{"formula": "ordered Mg0.25Cd0.75Sb2 (100) surface", "sg": "#21", "xc": "r2SCAN+rVV10", "remark": "may be polar", "surface formation energy [J m-2]": 0.64}
{"formula": "CsAu2Cd2", "sg": "I4/mmm", "case": "(103) surface", "xc": "r2SCAN+rVV10", "surface formation energy [J m-2]": 0.53}
{"formula": "RbAu (100) surface", "sg": "#225", "xc": "DFT-r2SCAN", "surface formation energy [J m-2]": 0.12}
{"formula": "Cs6Ta5ReOCl2F32 (011) surface", "sg": "#1", "xc": "r2SCAN+rVV10", "surface formation energy [J m-2]": 0.19}
{"formula": "ordered MoGe0.5Si0.5 (20-21) surface", "sg": "#187", "xc": "DFT-r2SCAN", "surface formation energy [J m-2]": 1.85}
{"formula": "MgTe", "sg": "R-3m", "case": "(01-12) surface", "xc": "r2SCAN+rVV10", "surface formation energy [J m-2]": 0.58}
{"formula": "TiWC2", "sg": "R-3m", "case": "(10-17) surface", "xc": "DFT-PBEsol", "surface formation energy [J m-2]": 2.85}
{"formula": "YGe2 (001) surface", "sg": "#141", "xc": "DFT-PBEsol", "surface formation energy [J m-2]": 0.79}
{"formula": "Sc4Te4Se (201) surface", "sg": "#12", "xc": "r2SCAN+rVV10", "surface formation energy [J m-2]": 0.57}
{"formula": "Ti2CoRu2IrAl2 (01-18) surface", "sg": "#160", "case": "ISPIN = 1", "xc": "DFT-r2SCAN", "remark": "may be polar", "surface formation energy [J m-2]": 2.80}
{"formula": "Mg2Pd2GeTe", "sg": "P-4m2", "case": "(001) surface", "xc": "r2SCAN+rVV10", "surface formation energy [J m-2]": 0.92}
{"formula": "Sb3AsSe5S (0001) surface", "sg": "#156", "xc": "r2SCAN+rVV10", "surface formation energy [J m-2]": 0.15}
{"formula": "NbMo (210) surface", "sg": "#221", "xc": "DFT-r2SCAN", "surface formation energy [J m-2]": 3.09}
{"formula": "Pb2BiCu3O7", "sg": "Pmmm", "case": "(011) surface", "xc": "DFT-r2SCAN", "remark": "perhaps lowered by a distortion", "surface formation energy [J m-2]": 0.44}
{"formula": "gamma-Y2Si2O7 (011) surface", "xc": "DFT-r2SCAN", "surface formation energy [J m-2]": 1.29}
{"formula": "Tb5O4F7", "sg": "Aem2", "case": "(010) surface", "xc": "DFT-r2SCAN", "surface formation energy [J m-2]": 0.66}
{"formula": "Sc3CoGa11 (113) surface", "sg": "#123", "case": "ISPIN = 1", "xc": "DFT-r2SCAN", "surface formation energy [J m-2]": 1.12}
{"formula": "LiCu2VO4", "sg": "Pmn21", "case": "(010) surface", "xc": "DFT-r2SCAN", "surface formation energy [J m-2]": 0.49}
{"formula": "FeSbO2F2 (11-1) surface", "sg": "#15", "xc": "r2SCAN+U", "surface formation energy [J m-2]": 0.50}
{"formula": "Tc3Ge (21-30) surface", "sg": "#194", "xc": "DFT-r2SCAN", "surface formation energy [J m-2]": 1.77}
{"formula": "BaCdPbP2", "sg": "R-3m", "case": "(0001) surface", "xc": "DFT-r2SCAN", "surface formation energy [J m-2]": 0.12}
{"formula": "Cr3Os7C2 (0001) surface", "sg": "#187", "xc": "DFT-r2SCAN", "surface formation energy [J m-2]": 2.86}
{"formula": "LiMg2SbP (11-21) surface", "sg": "#156", "xc": "r2SCAN+rVV10", "remark": "perhaps lowered by a distortion", "surface formation energy [J m-2]": 0.35}
{"formula": "MgAl2Ti3O10 (102) surface", "sg": "#8", "xc": "DFT-r2SCAN", "surface formation energy [J m-2]": 1.00}
{"formula": "ordered KGa0.5Al0.5Sn2 (301) surface", "sg": "#4", "xc": "DFT-r2SCAN", "surface formation energy [J m-2]": 0.52}
{"formula": "LaIr2B2", "sg": "Fddd", "case": "(011) surface", "xc": "DFT-r2SCAN", "surface formation energy [J m-2]": 1.74}
{"formula": "GaAs3 (01-15) surface", "sg": "#160", "xc": "r2SCAN+rVV10", "surface formation energy [J m-2]": 0.40}
{"formula": "NaAcS2", "sg": "I41/amd", "case": "(101) surface", "xc": "r2SCAN+rVV10", "surface formation energy [J m-2]": 0.60}
{"formula": "Ir2Pt3P10 (100) surface", "sg": "#14", "xc": "DFT-r2SCAN", "surface formation energy [J m-2]": 1.77}
{"formula": "NdBN2 (110) surface", "sg": "#4", "xc": "r2SCAN+rVV10", "surface formation energy [J m-2]": 1.53}
{"formula": "Ca3Cr2Si3O12", "sg": "Ia-3d", "case": "(100) surface", "xc": "DFT-r2SCAN", "remark": "may be polar", "surface formation energy [J m-2]": 1.67}
{"formula": "SrMg2Pd2", "sg": "I4/mmm", "case": "(101) surface", "xc": "DFT-r2SCAN", "surface formation energy [J m-2]": 0.95}